Simulation summary

Ni3GeO8 (space group R-3m) was studied in r2SCAN, where its magnetic moment per atom equals 0.00 μB per atom.

Within PBEsol, the (100) surface of Fe4RuSi5 (space group Pmma) (no spin) is found to have an E_surf of 1.92 J m⁻².

Within r2SCAN with spin-orbit coupling, CdZn2BeTe4 (space group #115) is found to have a r²SCAN valence-band split-off gap Δso of 0.828 eV, a r2SCAN spin splitting at the valence band maximum of 0.000 meV, a linear-in-k spin-splitting parameter of the valence band edge from r²SCAN of 0.07 eV Å, a proportion of Rashba-type spin texture at the VB edge calculated with r²SCAN of 0.00 % and a CBM spin splitting (r2SCAN) of 0.000 meV.

Within PBEsol, In4Se2S3 (space group #164) is found to have a ΔEf of -0.50 eV/atom.

Within HSE06, Mg6GeO8 (space group #225) (temperature: 300) is found to have a lattice thermal conductivity (LTC) along the highest-LTC direction, HSE06-BTE, 300 K of 13.77 W/mK, a κL,avg (300 K, isotopically pure, BTE, HSE06) of 14.13 W/mK, a four-phonon scattering rate normalized to the total rate for heat-carrying phonons at 300 K (BTE at the HSE06 level) of 3.5 %, a thermal-conductivity-weighted median phonon mean free path at 300 K from HSE06 BTE calculations of 48.8 nm, a BTE-calculated a-axis lattice thermal conductivity κL at T = 300 K at the HSE06 level of 13.77 W/mK and a b-axis lattice thermal conductivity at 300 K (HSE06, phonon BTE) of 13.77 W/mK.

GeSiB5 (space group #5) was studied in r2SCAN, where its crystallographic density Dx equals 3.41 g/cm^3, its formation energy with respect to competing phases equals 39 meV/atom and its cohesive energy per atom equals 5.64 eV/atom.

NaNbSb2O6 (space group #205) was studied in r2SCAN+U, where its ΔEf equals -2.11 eV/atom.

Within HSE06, K7Na3Zn4Ge4S17 (space group #215) is found to have a calculated band gap of 3.27 eV.